Computed values

Calculations on Ir2SbAsSe2 in P21 with N12 yield a cell volume per atom of 18.4 A^3/atom.